With DFT (r2SCAN), we obtain for ZrHf5C4N2 in P3m1, No. 156 a density of states within about 0.4 eV of the Fermi level of 0.161 states/eV per atom.